DFT results

At the PET-MAD-S 1.6+D3(BJ) (machine-learned potential) level, Ca2SeF2 in I4/mmm shows a single-crystal elastic constant C44 of 18.74 GPa, a Hill-averaged Poisson ratio of 0.278, an aggregate compressional wave velocity VP of 5.316 km/s, an isotropic aggregate VS of 2.950 km/s and a θD from the mean sound velocity of 377.7 K.

At the PBEsol level, B7N4As3 in I-4m2 shows a single-crystal elastic constant C44 of 202.4 GPa, a Hill-averaged Poisson ratio of 0.189, an empirical-model Hv of 27.36 GPa, an aggregate compressional wave velocity VP of 9.895 km/s, an isotropic aggregate VS of 6.131 km/s and a θD from the mean sound velocity of 975.9 K.

At the SevenNet-l3i5 (machine-learned potential) level, AuSbF6 in R-3 shows a single-crystal elastic constant C44 of 4.32 GPa, a Hill-averaged Poisson ratio of 0.336, an aggregate compressional wave velocity VP of 1.576 km/s, an isotropic aggregate VS of 0.784 km/s and a θD from the mean sound velocity of 101.2 K.

According to PET-OMat-S (machine-learned potential), Pt2CuIn in I4/mmm has a single-crystal elastic constant C44 of 60.78 GPa, a Hill-averaged Poisson ratio of 0.352, an aggregate compressional wave velocity VP of 4.020 km/s, an isotropic aggregate VS of 1.922 km/s and a θD from the mean sound velocity of 256.3 K.

At the HSE06 level, SrCaAuSb in F-43m shows a single-crystal elastic constant C44 of 17.54 GPa, a Hill-averaged Poisson ratio of 0.263, an aggregate compressional wave velocity VP of 3.403 km/s, an isotropic aggregate VS of 1.930 km/s and a θD from the mean sound velocity of 208.3 K.

According to PET-MAD-S 1.6 (machine-learned potential), In6PAs5 in P-4m2 has a single-crystal elastic constant C44 of 33.84 GPa, a Hill-averaged Poisson ratio of 0.311, an empirical-model Hv of 3.711 GPa, an aggregate compressional wave velocity VP of 4.069 km/s, an isotropic aggregate VS of 2.130 km/s and a θD from the mean sound velocity of 233.7 K.

At the PET-OMAD-S (machine-learned potential) level, Zn4P2IBr in I-4 shows a single-crystal elastic constant C44 of 23.08 GPa, a Hill-averaged Poisson ratio of 0.321, an aggregate compressional wave velocity VP of 3.830 km/s, an isotropic aggregate VS of 1.969 km/s and a θD from the mean sound velocity of 227.7 K.

According to PET-OMat-S (machine-learned potential), SnFe3Ge2 in P6/mmm has a single-crystal elastic constant C44 of 56.34 GPa, a Hill-averaged Poisson ratio of 0.257, an aggregate compressional wave velocity VP of 4.873 km/s, an isotropic aggregate VS of 2.786 km/s and a θD from the mean sound velocity of 370.9 K.